[Ce(C4H4O6)(OH)(H2O)4]+ in aqueous media, dodecahedral, singlet, ligand bound by 1 alcohol OH and 2 carboxyl O, protonated at alcohol O and coordinated alcohol O; ligand, in any protonation state: L-tartrate by B3LYP-D4/C-PCM with no outer waters => d(O–H) of the most positively charged hydrogen 0.971 Å, vibrational zero-point energy 520.2 kJ mol⁻¹, number of atoms directly bonded to the cerium atom 8
[TaO(C2H4NO2)2(OH)2]⁻ dissolved in water, pentagonal bipyramidal, singlet, ligand bound by 2 amine N and 2 carboxyl O; ligand, in any protonation state: glycinate by B3LYP-D4/C-PCM with no outer waters => d(O–H) of the most positively charged hydrogen 0.968 Å, vibrational zero-point energy 446.0 kJ mol⁻¹, number of atoms directly bonded to the tantalum atom 7
[Au(C10H13N2O8)(OH)]⁻ dissolved in water, distorted square pyramidal, singlet, ligand bound by 2 amine N and 2 carboxyl O, protonated at carboxyl O; ligand, in any protonation state: ethylenediaminetetraacetate by B3LYP-D4/C-PCM with no outer waters => d(O–H) of the most positively charged hydrogen 0.972 Å, vibrational zero-point energy 690.5 kJ mol⁻¹, number of atoms directly bonded to the gold atom 5
[As(C2H4NO2)(OH)3]⁻ dissolved in water, seesaw, singlet, ligand bound by 1 amine N; ligand, in any protonation state: glycinate by B3LYP-D4/C-PCM with no outer waters => d(O–H) of the most positively charged hydrogen 0.971 Å, vibrational zero-point energy 285.1 kJ mol⁻¹, number of atoms directly bonded to the arsenic atom 4